DFT results

Calculations on tetragonal Mg2Pt5AsP (P4mm) with PET-OMat-S (machine-learned potential) yield a heat of formation of -0.57 eV/atom.